{"formula": "amorphous InGaZnO4 of low density (5.24 g/cm³)", "case": "Ga atom (with a share of the trapped electrons; neighbours O at 1.84, 1.87 and 1.99 Å; nearest metal Ga at 2.57 Å; 1.45 Å from the defect) at an O vacancy (charge 0; the missing O was bonded to 2 Ga and 1 Zn; nearest metals Ga at 1.4 Å, Ga at 1.6 Å, Zn at 2.2 Å, Ga at 3.3 Å and In at 3.3 Å)", "xc": "LAK on r2SCAN geometries", "remark": "such values missed their lab check; a learned potential made the glass", "quadrupole coupling C_Q of ⁷¹Ga [MHz]": 21.6, "field-gradient asymmetry η": 0.43}